DFT results

## ordered InSb<sub>0.625</sub>As<sub>0.375</sub> (Pm, No. 6)
GGA-PBE results
enthalpy of formation: -0.14 eV/atom